{"formula": "a-InGaZnO₄", "case": "O atom (bonded to 1 In, 2 Ga and 1 Zn; 2.75 Å from the defect) at interstitial H (charge -1; as H on metal; nearest metals Ga at 1.7 Å, Zn at 1.7 Å, Ga at 3.0 Å, In at 3.3 Å and Ga at 3.4 Å)", "xc": "HSE06 on r2SCAN geometries", "remark": "such values missed their lab check; a learned potential made the glass; the structure isn't a minimum in HSE06; usually not the lowest form at this charge", "C_Q (e²qQ/h) of ¹⁷O [MHz]": -3.23}
{"formula": "amorphous In-Ga-Zn oxide (In:Ga:Zn = 5:1:3)", "case": "O atom (bonded to 4 In at 2.14 to 2.47 Å), defect-free, quenched sample 4", "xc": "HSE06 on r2SCAN geometries", "remark": "such values missed their lab check; a learned potential made the glass", "C_Q (e²qQ/h) of ¹⁷O [MHz]": -3.66}
{"formula": "a-In-Ga-O (cation ratio In:Ga = 1:5)", "case": "O atom (bonded to 2 In and 1 Ga; 3.40 Å from the defect) at an O vacancy holding one H (charge -1; as H on metal; the missing O was bonded to 1 In and 3 Ga; nearest metals Ga at 1.5 Å, Ga at 2.1 Å, Ga at 2.1 Å, In at 2.3 Å and In at 3.5 Å)", "xc": "HSE06 on r2SCAN geometries", "remark": "such values missed their lab check; a learned potential made the glass; metals trap two of the electrons, and in HSE06 such forms are almost never as stable as charge +1", "C_Q (e²qQ/h) of ¹⁷O [MHz]": 5.60}
{"formula": "amorphous In-Ga-Zn oxide (In:Ga:Zn = 4:1:1)", "case": "O atom (bonded to 3 In and 1 Zn; 3.90 Å from the defect) at interstitial H (charge -1; as a hydroxyl; nearest metals In at 2.3 Å, Zn at 2.4 Å, In at 2.6 Å, In at 2.7 Å and In at 3.4 Å)", "xc": "r²SCAN", "remark": "such values missed their lab check; a learned potential made the glass; it may ionize in a larger cell; metals trap two of the electrons, and in HSE06 such forms are almost never as stable as charge +1; includes a lasting rearrangement of the glass", "C_Q (e²qQ/h) of ¹⁷O [MHz]": 2.12, "asymmetry η_Q of the quadrupole coupling tensor": 0.64}
{"formula": "amorphous oxide with a metal composition of In:Ga:Zn = 1:4:1", "case": "O atom (bonded to 1 In, 1 Ga and 2 Zn; 2.62 Å from the defect) at interstitial H (charge -1; as H on metal; nearest metals Ga at 1.6 Å, Zn at 2.5 Å, Ga at 2.7 Å, In at 2.9 Å and In at 3.3 Å)", "xc": "HSE06 on r2SCAN geometries", "remark": "such values missed their lab check; a learned potential made the glass; usually not the lowest form at this charge", "C_Q (e²qQ/h) of ¹⁷O [MHz]": -3.38}
{"formula": "amorphous In-Ga-Zn oxide (In:Ga:Zn = 3:1:1)", "case": "O atom (bonded to 2 In and 2 Ga; to 2 In and 1 Ga without the defect; 2.98 Å from the defect) at interstitial H (charge -1; as a hydroxyl; nearest metals Ga at 2.5 Å, In at 2.7 Å, In at 3.0 Å, In at 3.0 Å and In at 3.3 Å)", "xc": "r²SCAN", "remark": "such values missed their lab check; a learned potential made the glass; it may ionize in a larger cell; metals trap two of the electrons, and in HSE06 such forms are almost never as stable as charge +1; includes a lasting rearrangement of the glass", "C_Q (e²qQ/h) of ¹⁷O [MHz]": 2.45, "asymmetry η_Q of the quadrupole coupling tensor": 0.48}
{"formula": "amorphous oxide with a metal composition of In:Ga:Zn = 1:1:2", "case": "O atom (bonded to 2 In and 1 Zn; 2.64 Å from the defect) at an O vacancy (charge +2; the missing O was bonded to 2 In and 1 Ga; nearest metals In at 2.2 Å, Ga at 2.5 Å, In at 2.5 Å, Zn at 3.4 Å and In at 3.9 Å)", "xc": "HSE06 on r2SCAN geometries", "remark": "such values missed their lab check; a learned potential made the glass; includes a lasting rearrangement of the glass", "C_Q (e²qQ/h) of ¹⁷O [MHz]": 5.27}
{"formula": "amorphous oxide with a metal composition of In:Ga:Zn = 1:3:2", "case": "O atom (bonded to 1 In and 2 Ga; 3.41 Å from the defect) at an O vacancy (charge 0; the missing O was bonded to 2 In, 1 Ga and 1 Zn; nearest metals In at 1.4 Å, Ga at 1.6 Å, In at 2.5 Å, Zn at 2.6 Å and Ga at 3.7 Å)", "xc": "HSE06 on r2SCAN geometries", "remark": "such values missed their lab check; a learned potential made the glass", "C_Q (e²qQ/h) of ¹⁷O [MHz]": 5.39}
{"formula": "amorphous oxide with a metal composition of In:Ga:Zn = 10:1:1", "case": "O atom (bonded to 4 In; 3.37 Å from the defect) at interstitial H (charge -1; as a hydroxyl; nearest metals In at 2.5 Å, In at 2.8 Å, In at 2.8 Å, Ga at 2.8 Å and Zn at 2.9 Å)", "xc": "LAK on r2SCAN geometries", "remark": "such values missed their lab check; a learned potential made the glass; it may ionize in a larger cell; metals trap two of the electrons, and in HSE06 such forms are almost never as stable as charge +1; includes a lasting rearrangement of the glass", "C_Q (e²qQ/h) of ¹⁷O [MHz]": 2.99}
{"formula": "amorphous oxide with a metal composition of In:Ga:Zn = 2:1:1", "case": "O atom (bonded to 3 In and 1 Zn; 3.78 Å from the defect) at interstitial H (charge +1; as a hydroxyl; nearest metals Ga at 2.4 Å, In at 2.5 Å, Zn at 2.6 Å, In at 2.6 Å and Zn at 3.0 Å)", "xc": "LAK on r2SCAN geometries", "remark": "such values missed their lab check; a learned potential made the glass", "C_Q (e²qQ/h) of ¹⁷O [MHz]": 2.13}
{"formula": "amorphous oxide with a metal composition of In:Ga:Zn = 4:2:3", "case": "O atom (bonded to 2 In and 2 Zn; 3.24 Å from the defect) at an O vacancy holding one H (charge -1; as H on metal; the missing O was bonded to 2 In and 2 Zn; nearest metals In at 2.1 Å, Zn at 2.2 Å, Zn at 2.3 Å, In at 2.4 Å and In at 2.8 Å)", "xc": "r²SCAN", "remark": "such values missed their lab check; a learned potential made the glass; it may ionize in a larger cell; metals trap two of the electrons, and in HSE06 such forms are almost never as stable as charge +1", "C_Q (e²qQ/h) of ¹⁷O [MHz]": -1.48, "asymmetry η_Q of the quadrupole coupling tensor": 0.07}
{"formula": "amorphous oxide with a metal composition of In:Ga:Zn = 3:1:2", "case": "O atom (bonded to 1 In and 2 Ga; 2.73 Å from the defect) at interstitial H (charge -1; as H on metal; nearest metals In at 1.7 Å, Ga at 1.9 Å, Zn at 2.9 Å, Ga at 3.0 Å and Ga at 3.2 Å)", "xc": "LAK on r2SCAN geometries", "remark": "such values missed their lab check; a learned potential made the glass; usually not the lowest form at this charge", "C_Q (e²qQ/h) of ¹⁷O [MHz]": 5.94}